With PET-OMat-S+D3(BJ) (machine-learned potential), we obtain for neutral V(Mo) (next to 6 Se) in ordered MoS0.5Se1.5 (space group P3m1) (24-atom supercell, elemental reference states) a defect formation energy of 4.9 eV.

With r2SCAN meta-GGA, we obtain for a neutral Ti vacancy (6-fold site) in TiO2(B) (space group C2/m) (36-atom cell, O-rich) (remark: doubtful: it includes the strain energy of another functional's geometry) a defect formation energy of 6.7 eV.

With GGA-PBEsol, we obtain for neutral V(O) (4-fold site) in Sr2ZrRuO6 (space group I4/m) (30-atom supercell, elemental reference states) (remark: doubtful) a defect formation energy of 4.7 eV.

Calculations on neutral V(Te) (next to 3 Bi and 3 Sb) in a sheet of BiSbTe3 (35-atom supercell, elemental reference states) with r2SCAN+D3(BJ) (remark: doubtful: it includes the strain energy of another functional's geometry) yield a defect formation energy of 1.9 eV.

Calculations on a neutral In vacancy (site 1 of 3) in In3GaSb4 (space group R3m) (32-atom cell, from the pure elements) with MACE-MPA-0 (machine-learned potential) yield a defect formation energy of 1.2 eV.

With r2SCAN+D3(BJ), we obtain for neutral V(Te) (site 2 of 3) in Mo4S4SeTe3 (space group P3m1) (36-atom supercell, elemental reference states) a defect formation energy of 1.7 eV.

Calculations on a neutral Hg interstitial in HgBa2CuO4 (space group P4/mmm) (32-atom cell, from the pure elements) with GGA-PBE (remark: doubtful: it includes the strain energy of another functional's geometry) yield a defect formation energy of 1.4 eV.

Calculations on a neutral Li interstitial in In2GeSiO7 (space group Cm) (33-atom cell, from the pure elements) with GGA-PBE (remark: doubtful: it includes the strain energy of another functional's geometry) yield a defect formation energy of -0.4 eV.

With PET-OMAD-S (machine-learned potential), we obtain for neutral V(Nb) in ordered Ta0.5Nb0.5Al3 (space group Cmmm) (in-plane biaxial strain of -0.75%, (010)-oriented ({001} in the tetragonal setting), supercell size 32 atoms, elemental reference states) a defect formation energy of 2.3 eV.

With GGA-PBE, we obtain for neutral V(Hf) in HfZrGe2S2 (space group P4mm) (24-atom supercell, elemental reference states) a defect formation energy of 3.0 eV.

With r2SCAN meta-GGA, we obtain for a neutral Ge vacancy in SiGe (space group R-3m) (64-atom cell, Ge-rich) (remark: doubtful: it includes the strain energy of another functional's geometry) a defect formation energy of 2.9 eV.

Calculations on a neutral Nb vacancy in NbSnS4 (space group P3m1) (24-atom cell, from the pure elements) with PET-MAD-S 1.6 (machine-learned potential) (remark: doubtful: it includes the strain energy of another functional's geometry) yield a defect formation energy of 5.1 eV.